When VPt2S3Se3 (P3m1) is calculated with rev-vdW-DF2, the heat of formation is -0.51 eV atom⁻¹.
We ran PET-OMat-S (machine-learned potential) on Ni2ZnCu (Fm-3m) and found that its heat of formation is -0.12 eV atom⁻¹.
We ran DFT-LDA on In3GaSe3S (P3m1) and found that its heat of formation is -0.54 eV atom⁻¹.
We ran GGA-PBEsol on TiNb6N7 (R-3m) and found that its heat of formation is -1.32 eV atom⁻¹.